We ran r²SCAN on cubic AlMg6O8 (space group Fm-3m, no. 225) and found that its avg. Bader charge (Mg) is 1.75 e, its avg. Bader charge (Al) is 2.57 e and its avg. Bader charge (O) is -1.63 e.